{"formula": "Zr2S3Te", "sg": "P3m1", "case": "on the lattice of Sn2S3Te", "xc": "BEEF-vdW", "remark": "doubtful: it relaxed to a cell whose proportions differ from the given one's by over 8%", "density of electronic states g(E) within roughly 0.2 eV on either side of the Fermi level [states/eV per atom]": 0.281}
{"formula": "cubic Ba2GaBiO6", "sg": "No. 225", "xc": "vdW-DF2", "lowest zone-centre optic mode frequency (negative when imaginary) [1/cm]": -79.98}
{"formula": "monoclinic ordered K1.5Rb0.5GeAs2", "sg": "No. 8", "xc": "r2SCAN", "remark": "doubtful", "average ε_∞": 6.034, "n_∞ (orientational average)": 2.456}
{"formula": "monoclinic Ti10CdIn", "sg": "No. 12", "case": "uniaxial ε_[100] = -3%, ε_⊥ = 0", "xc": "optPBE-vdW", "computed band gap [eV]": 0.00}
{"formula": "trigonal Ba3HfTi2O9", "sg": "No. 164", "xc": "PBEsol", "atomic volume [Å3/atom]": 13.1}
{"formula": "PtRh", "sg": "Pmmn", "xc": "HISS", "atomic volume [Å3/atom]": 14.2}
{"formula": "tetragonal YV2Ga2", "sg": "No. 139", "xc": "r2SCAN", "remark": "without LO-TO splitting", "highest phonon wavenumber at q = 0 (without LO–TO splitting) [1/cm]": 276}
{"formula": "rhombohedral ordered PbS0.8Se0.2", "sg": "No. 160", "xc": "r2SCAN", "density [g cm⁻³]": 6.984, "mean distance to the closest neighbouring atom [Å]": 2.730, "unit cell dimension a [Å]": 5.068, "c-axis length [Å]": 39.86, "average Pb-site bond length (4 nearest neighbors) [Å]": 2.878}
{"formula": "zinc-blende aluminum arsenide", "case": "(001) in-plane biaxial strain of +0.75%", "xc": "r2SCAN", "E(ε) − E(0) [meV per atom]": 0.945, "average in-plane normal stress (+ tensile, − compressive) [GPa]": 0.880}
{"formula": "orthorhombic ordered Cs0.6Li0.4Br", "sg": "No. 44", "xc": "r2SCAN", "unit cell dimension a [Å]": 4.398, "b-axis lattice constant [Å]": 25.32, "c-axis length [Å]": 6.161, "density [g cm⁻³]": 3.931, "mean distance to the closest neighbouring atom [Å]": 2.992}
{"formula": "orthorhombic LiZr3", "sg": "No. 59", "xc": "r2SCAN", "density [g cm⁻³]": 5.416, "mean distance to the closest neighbouring atom [Å]": 2.979, "unit cell dimension a [Å]": 5.109, "b-axis lattice constant [Å]": 6.177, "c-axis length [Å]": 5.452, "average Li-site bond length (12 nearest neighbors) [Å]": 3.126}
{"formula": "Sr4NiPtCu2P4", "sg": "Imm2", "xc": "r2SCAN", "largest normal-mode wavenumber at the simulation cell's Brillouin-zone center [1/cm]": 320.2, "formation energy referenced to the P-6m2 phases of Sr2NiCuP2 and Sr2PtCuP2 [meV per atom]": -6.434}
{"formula": "A15 Cr3Ge", "xc": "AM05", "remark": "doubtful: it includes the strain energy of another functional's geometry", "E_f [eV per atom]": -0.18}
{"formula": "rhombohedral lanthanum oxide (La2O3)", "sg": "No. 148", "xc": "PBEsol", "lowest zone-centre optic mode frequency (negative when imaginary) [1/cm]": 97.26, "lattice thermal conductivity (κ_xx + κ_yy + κ_zz)/3 at 300 K [W m⁻¹ K⁻¹]": 5.211, "lattice thermal conductivity κ_⊥ (normal to c) at 300 K [W m⁻¹ K⁻¹]": 5.989, "κ_L along the c axis at 300 K [W m⁻¹ K⁻¹]": 3.655, "lattice thermal conductivity (κ_xx + κ_yy + κ_zz)/3 at 300 K with one isotope per element [W m⁻¹ K⁻¹]": 5.211}
{"formula": "rhombohedral ordered In0.8Ga0.2P0.6As0.4", "sg": "No. 160", "case": "uniaxial strain ε = -1.5% along [11-20]", "xc": "r2SCAN", "remark": "without LO-TO splitting", "highest phonon wavenumber at q = 0 (without LO–TO splitting) [1/cm]": 337}
{"formula": "monoclinic ordered In2.5Ga0.5NBi2", "sg": "No. 5", "xc": "r2SCAN", "computed band gap [eV]": 0.00}